Tl$_3$SbS$_3$ [R3m, #160], neutral Sb monovacancy, vs. pure elements, 28 atoms/cell
functional: r2SCAN+SOC
remark: doubtful: it includes the strain energy of another functional's geometry
energy of formation: 3.50 eV

Ge$_5$Si$_9$ [R3m, #160], neutral Si monovacancy (site 5 of 9), 42-atom cell, Si-rich growth conditions
functional: DFT-PBEsol
remark: doubtful
energy of formation: 2.58 eV

Cd3SSeTe [P3m1], neutral Te-on-Se antisite (site 2 of 2), 36-atom cell, from the pure elements
functional: PBE+D3(BJ)
remark: doubtful: it includes the strain energy of another functional's geometry
energy of formation: 0.33 eV

Ba2LaCu2TaO8 [P4/mmm], neutral La-on-Ba antisite, 28-atom cell, from the pure elements
functional: PET-OMat-S (machine-learned potential)
energy of formation: -1.51 eV